Simulation summary

1. tetragonal Pd5CrTe (space group P4/mmm): MACE-MPA-0 (machine-learned potential) volume 17.1 Å³/atom